When NH3* → NH2* + H* on Ir(211) precovered with 14.6 F/nm² (slab area 1.09 × 10⁻¹⁴ cm² per cell) is calculated with harmonic transition-state theory on optB88-vdW//rev-vdW-DF2 (remark: the same calculation in rev-vdW-DF2 missed its lab check on clean surfaces' barriers; the layer has a lower arrangement that the search missed; the barrier may be too high, as the path starts above the reactants' lowest state; the surface itself rearranges; the layer rearranges into a higher form than its reference, and a lower one may exist), the decadic logarithm of the forward rate coefficient in s⁻¹ at 200 °C is -18.6, the decadic logarithm of the forward rate coefficient in s⁻¹ at 300 °C is -13.1, the decadic logarithm of the forward rate coefficient in s⁻¹ at 400 °C is -9.2 and the log10 of the reactive sticking probability at 300 °C, assuming no blocking by the layer is -6.8.
We ran harmonic transition-state theory on RPBE//rev-vdW-DF2 on the reaction Ru(cymene)(tmm)* → Ru(cyclo[C(CH(CH3)2)CHCHC(CH2)CHCH])(tmm)* + H* on Ru(0001) precovered with 7.5 O per nm² (1.59 nm² cell, cymene: p-cymene, tmm: trimethylenemethane) (remark: the barrier may be too high, as the path starts above the reactants' lowest state; may be too fast, as any rise to the separated fragments isn't counted; the reactant is unbound in this method, so this means little) and found that its decadic logarithm of the forward rate coefficient in s⁻¹ at 200 °C is -5.1, its decadic logarithm of the forward rate coefficient in s⁻¹ at 300 °C is -2.2 and its decadic logarithm of the forward rate coefficient in s⁻¹ at 400 °C is -0.1.
We ran harmonic transition-state theory on optB88-vdW//rev-vdW-DF2 on the reaction cyclo[C(CHCH)CH(O)CHCHCH]* → cyclo[C(CHC)CH(O)CHCHCH]* + H* on Rh(100) (remark: the same calculation in rev-vdW-DF2 missed its lab check on barriers) and found that its decadic logarithm of the forward rate coefficient in s⁻¹ at 200 °C is 7.2, its decadic logarithm of the forward rate coefficient in s⁻¹ at 300 °C is 8.3, its decadic logarithm of the forward rate coefficient in s⁻¹ at 400 °C is 9.1 and its 300 °C reverse rate constant per site at unit coverages, log10(k/s⁻¹) is 7.5.
We ran harmonic transition-state theory on RPBE//rev-vdW-DF2 on the reaction Ru(chd)* → Ru* + chd* on Al/Ru-terminated RuAl(110) (chd: 1,3-cyclohexadiene) and found that its decadic logarithm of the forward rate coefficient in s⁻¹ at 200 °C is -0.3, its decadic logarithm of the forward rate coefficient in s⁻¹ at 300 °C is 1.9, its decadic logarithm of the forward rate coefficient in s⁻¹ at 400 °C is 3.4 and its 300 °C reverse rate constant per site at unit coverages, log10(k/s⁻¹) is 8.0.
We ran harmonic transition-state theory on r²SCAN+rVV10//rev-vdW-DF2 on the reaction CH3CH* → CH3* + CH* on Al-terminated NiAl(100) (remark: the same calculation in rev-vdW-DF2 missed its lab check on barriers) and found that its decadic logarithm of the forward rate coefficient in s⁻¹ at 200 °C is -7.2, its decadic logarithm of the forward rate coefficient in s⁻¹ at 300 °C is -3.5, its decadic logarithm of the forward rate coefficient in s⁻¹ at 400 °C is -1.0 and its 300 °C reverse rate constant per site at unit coverages, log10(k/s⁻¹) is -9.9.
When the reaction MoO2(acac)2* + H* → MoO2(acac)* + Hacac* on Mo(321) precovered with 7.8 H per nm² (1.67 nm² cell, Hacac: acetylacetone (enol), acac: acetylacetonate) is calculated with harmonic transition-state theory on rev-vdW-DF2 (remark: this method missed its lab check on clean surfaces' barriers; the barrier may be far too high, as the path may not begin at the reactant's lowest pose; DFT didn't follow the whole path; may be too fast, as any rise to the separated fragments isn't counted), the log10 k_fwd (s⁻¹ per site, unit coverages) at 200 °C is -5.4, the log10 k_fwd (s⁻¹ per site, unit coverages) at 300 °C is -2.1 and the log10 k_fwd (s⁻¹ per site, unit coverages) at 400 °C is 0.2.